Computed values

| Compound | Symmetry | Method | Result |
|---|---|---|---|
| Ba2La3Sn4 intermetallic | P2_1/c | r2SCAN meta-GGA | elastic constant (C11) 71.4 GPa; elastic constant (C12) 32.2 GPa; elastic constant (C13) 25.2 GPa; elastic constant (C22) 67.6 GPa; elastic constant (C23) 25.5 GPa; elastic constant (C33) 72.6 GPa |
| Pt9ZnAl2 | P4/mmm | r2SCAN meta-GGA | interband ε2 (0.5 eV) 23; interband ε2 (0.75 eV) 25; interband ε2 (1 eV) 28; interband ε2 (1.25 eV) 26; interband ε2 (1.5 eV) 23; interband ε2 (2 eV) 32 |
| LaYNi2 | Amm2 | r2SCAN meta-GGA | nearest neighbours (Ni–Ni) 2.64 Å; nearest neighbours (Y–Ni) 2.83 Å; nearest neighbours (La–Ni) 2.90 Å |
| magnesium iron ruthenium carbide (MgFe2RuC) | P4/mmm | r2SCAN meta-GGA | shear modulus 97.6 GPa; Young's modulus 246 GPa; Poisson ratio 0.26; density 6.75 g/cm³; hydrostatic bulk modulus 168 GPa; universal anisotropy index 0.39 |